Formula; Space group; Functional; Hole mass (harmonic mean over directions) [m_e]
ordered Sn0.25Ge0.25Si0.5O2; P2/m; SOGGA; 1.291